Compound  Space group  Functional  Result
Na<sub>2</sub>PdBr<sub>5</sub>  Cmcm  r2SCAN+rVV10  reflectivity (450 nm) 16 %; reflectivity (550 nm) 23 %; reflectivity (633 nm) 32 %; reflectivity (650 nm) 34 %
fluorite-type gadolinium dihydride  -  r2SCAN  unscreened Drude plasma frequency ħω_p 3.64 eV; energy of the lowest plasmon mode 15.55 eV; onset of interband transitions 0.46 eV; absorptance averaged over the solar spectrum in the opaque limit 61 %; T<sub>lum</sub> (film thickness 10 nm) 66 %; mean ε2 over 800–2500 nm (interband only, no Drude term) 11